DFT results

With r2SCAN, we obtain for GaAs (F-43m) with Sb on 6.25% of the As sites (1.4×10²¹ cm⁻³) (periodic array of neutral dopants, at the undoped r2SCAN lattice, site symmetry -43m) (remark: not checked against measurements) a mean nearest-neighbor distance of Sb of 2.584 Å, a displacement of Sb from the lattice site of 0.00 Å and a mean nearest-neighbor distance of the replaced atom in the undoped host of 2.454 Å.